Crystal; Case; Theory; Remark; Ionization potential [eV]
CrAsS4; two-dimensional crystal, in the CrPS4 lattice; rev-vdW-DF2; -; 5.77
SnO; two-dimensional crystal; WC; -; 5.52
FeCl3; two-dimensional crystal; r²SCAN+rVV10; not the ground state; 7.79
AlOCl; two-dimensional crystal; HSEsol; -; 8.90
CuCl2; two-dimensional crystal; HSE03; doubtful: this k-mesh is coarse for a metal; 7.78
ZrSe3; sheet, +4.8% biaxial strain in its plane; LDA; -; 5.69
SnZnSe2; sheet, +1.2% biaxial strain in its plane; r2SCAN; doubtful; 5.64
SnMoS4; sheet; optPBE-vdW; -; 6.05